Computed values

Bi2FeIrO8 in Cmmm
functional: r2SCAN+U
elastic constant (C44): 53.3 GPa
elastic constant (C55): 97.6 GPa
elastic constant (C66): 27.0 GPa